First-principles data

1. BiNbTi$_6$ (Amm2, No. 38), lead on the bismuth site, on 1 of 4 sublattice sites: GGA-PBEsol density of states within about 0.4 eV of the Fermi level 1.226 states/eV per atom
2. HfWSi (Pnma), neutral W vacancy, 24-atom cell: optB88-vdW density of states within about 0.4 eV of the Fermi level 0.386 states/eV per atom
3. CrB-type nickel monoboride: GGA-PBEsol density of states within about 0.4 eV of the Fermi level 0.311 states/eV per atom
4. TaV2Ir3Rh3Co3 (P-1): BLYP density of states within about 0.4 eV of the Fermi level 0.900 states/eV per atom
5. Cu6NbTe8W (P-4m2), neutral vacancy on the copper sublattice (site 2 of 3), 32 atoms/cell: GGA-PBEsol density of states within about 0.4 eV of the Fermi level 0.465 states/eV per atom
6. Pt$_2$Mo$_3$W$_3$ (P4mm, No. 99), manganese on the tungsten site (next to 2 Mo, 4 Pt and 6 W), on 1 of 12 sublattice sites: TASK density of states within about 0.4 eV of the Fermi level 0.718 states/eV per atom, spin polarisation near the Fermi level -2.88 %, net spin moment of the cell 3.126 μB, largest spin moment on one atom 3.813 μB
7. AlRh$_2$Mg$_2$ (P4/mbm, No. 127), lead on the magnesium site, on 1 of 12 sublattice sites: r2SCAN+rVV10 density of states within about 0.4 eV of the Fermi level 0.290 states/eV per atom
8. Al$_2$Ta (Pnma, No. 62): r2SCAN+D3(BJ)-ATM density of states within about 0.4 eV of the Fermi level 0.369 states/eV per atom
9. Bi$_2$IrSc$_4$ (I4/mcm, No. 140): HSE density of states within about 0.4 eV of the Fermi level 0.532 states/eV per atom
10. Zn$_4$Au$_3$PdBa$_2$ (P$\bar{4}$m2, No. 115): HSEsol density of states within about 0.4 eV of the Fermi level 0.392 states/eV per atom
11. Al$_5$Cu$_7$Zr (Cm, No. 8): r2SCAN-L density of states within about 0.4 eV of the Fermi level 0.294 states/eV per atom
12. Co$_7$Zr$_4$Ge$_3$Si$_3$ (R3m, No. 160), neutral vacant cobalt site (12-fold site), 34-site supercell: HSE (remark: doubtful: the average over energy may be far from the value at the Fermi level itself, and can even change the other way) density of states within about 0.4 eV of the Fermi level 0.310 states/eV per atom
13. RuMo$_3$ (Pm$\bar{3}$n, No. 223), cobalt on the ruthenium site, 25% Co-doped: HSE density of states within about 0.4 eV of the Fermi level 0.741 states/eV per atom, spin polarisation near the Fermi level 2.91 %, net spin moment of the cell 4.303 μB, largest spin moment on one atom 2.269 μB
14. SnSi$_3$C (Imm2, No. 44), gallium on the carbon site (next to 4 Sn), on 1 of 10 sublattice sites: GGA-PBEsol density of states within about 0.4 eV of the Fermi level 0.115 states/eV per atom
15. Cu3PS4 (P-43m): MGGAC density of states within about 0.4 eV of the Fermi level 0.111 states/eV per atom
16. Bi$_5$PbSnBa$_4$ (Pm, No. 6): HISS density of states within about 0.4 eV of the Fermi level 0.341 states/eV per atom, energy of mixing from Ba4Sn2Bi5 and Ba4Pb2Bi5 in the P2/m structure -1.160 meV/atom